Computed values

Within optB86b-vdW on r2SCAN geometries, the point defect Cu<sub>Ta</sub> in trigonal Ta<sub>2</sub>N (P-31m, No. 162) (remark: not checked against measurements) is found to have a solution energy (against bulk Cu and bulk Ta) of 2.49 eV.